[EAM (force field)] FeCoPt4 (P21/m): volume = 13.5 Å³ per atom
[AM05] CoPt2Ge4 (C2/m) (remark: doubtful: it includes the strain energy of another functional's geometry): energy of formation = -0.38 eV per atom
[r2SCAN] SrNbPSe2 (P4/mmm): volume = 25.2 Å³ per atom
[v2-sregTM] Zr2NiSbP (P63/mmc), biaxially strained by +1.2% in the (0001) plane: theoretical band gap = 0.00 eV